Calculated properties

- GeSi$_2$ (110) (I4$_1$/amd), 6.9 Å thick hydrogen-passivated film: HISS theoretical direct band gap 2.668 eV